At the rSCAN level, AgCdCuY (F-43m, No. 216) shows a formation enthalpy of -0.24 eV per atom.
According to DFT (PBEsol), Br6K2ScTl (R3, No. 146) has a formation enthalpy of -1.69 eV per atom.
According to HSE06 hybrid DFT, lithium aluminum disulfide (R3m, No. 160) has a formation enthalpy of -1.31 eV per atom.
According to SevenNet-0+D3(BJ) (machine-learned potential), C2H6Cl5TaSe (Cmc2_1, No. 36) has a formation enthalpy of -0.76 eV per atom.
At the revTPSS level, Ga2B3NSb4 (R3m) (remark: doubtful: it includes the strain energy of another functional's geometry) shows a formation enthalpy of 0.55 eV per atom.
According to HSE06 hybrid DFT, Ru3ZnZr8 (P4/mmm, No. 123) has a formation enthalpy of -0.46 eV per atom.
According to mBEEF, AuCo2Sn2 (Pmma, No. 51) (remark: doubtful: it includes the strain energy of another functional's geometry) has a formation enthalpy of -0.10 eV per atom.
At the HSE06 hybrid DFT level, CoIrNb2Si2 (P-4m2, No. 115) shows a formation enthalpy of -0.73 eV per atom.
According to r2SCAN meta-GGA, Zr4ZnC2Bi (P-6m2) has a formation enthalpy of -0.70 eV per atom.
At the HSE06 hybrid DFT level, Os4IrCoSi2 (P-4m2) (remark: doubtful: it includes the strain energy of another functional's geometry) shows a formation enthalpy of 0.10 eV per atom.
According to vdW-DF3-opt2, PRhY (I4_1md, No. 109) has a formation enthalpy of -1.30 eV per atom.
According to SevenNet-0 (machine-learned potential), FePd8 (I4/mmm) has a formation enthalpy of -0.03 eV per atom.
At the DFT (PBEsol) level, AuNi4Sr (P-6m2, No. 187) shows a formation enthalpy of -0.08 eV per atom.
According to PET-MAD-S 1.6 (machine-learned potential), Ti5N4 (R-3m) has a formation enthalpy of -1.82 eV per atom.
According to DFT (PBEsol), AlAuSe2 (R3m, No. 160) has a formation enthalpy of -0.32 eV per atom.
At the DFT (PBEsol) level, GaRe5 (Cmmm, No. 65) shows a formation enthalpy of 0.17 eV per atom.
At the HSE06 hybrid DFT level, O8Ta3W (I4/mmm, No. 139) shows a formation enthalpy of -2.08 eV per atom.
At the HSE06 hybrid DFT level, La2O6PtZn (C2/m, No. 12) (remark: doubtful: it includes the strain energy of another functional's geometry) shows a formation enthalpy of -2.34 eV per atom.
According to HSE06 hybrid DFT, RuCo2IrRh2Al6 (Pmm2) has a formation enthalpy of -0.97 eV per atom.
According to vdW-DF, S2Se2Y3 (C2/m, No. 12) (remark: doubtful: it includes the strain energy of another functional's geometry) has a formation enthalpy of -2.14 eV per atom.
At the DFT (PBEsol) level, Cl5Cs2In (P4/mmm, No. 123) shows a formation enthalpy of -1.69 eV per atom.
At the PET-MAD-S 1.6 (machine-learned potential) level, ordered SrZn1.5Cd2.5 (P-4m2, No. 115) shows a formation enthalpy of -0.27 eV per atom.
At the DFT-LDA level, CMoN3Zr3 (P4/mmm, No. 123) (remark: doubtful: it includes the strain energy of another functional's geometry) shows a formation enthalpy of -1.50 eV per atom.
At the TPSS level, CoIrMnSn (F-43m, No. 216) shows a formation enthalpy of -0.23 eV per atom.
At the DFT (PBEsol) level, RhRuTiTl (F-43m, No. 216) shows a formation enthalpy of -0.27 eV per atom.
At the rev-vdW-DF2 level, GeIn4STe6 (P-3m1, No. 164) shows a formation enthalpy of -0.24 eV per atom.
According to r2SCAN meta-GGA, NbSi2Zr3 (Cmcm, No. 63) has a formation enthalpy of -0.79 eV per atom.
According to MS0, Co2CuZr3 (P4/mmm, No. 123) (remark: doubtful: it includes the strain energy of another functional's geometry) has a formation enthalpy of -0.24 eV per atom.
According to r2SCAN meta-GGA, Al2C5Hf3NY (P1, No. 1) has a formation enthalpy of -0.59 eV per atom.
According to rev-vdW-DF2, Se6SnTiZr (Cm, No. 8) has a formation enthalpy of -0.91 eV per atom.
According to r2SCAN meta-GGA, CdSSeSr (R3m, No. 160) has a formation enthalpy of -1.51 eV per atom.
According to DFT (PBEsol), LaOS (Cmce, No. 64) has a formation enthalpy of -2.73 eV per atom.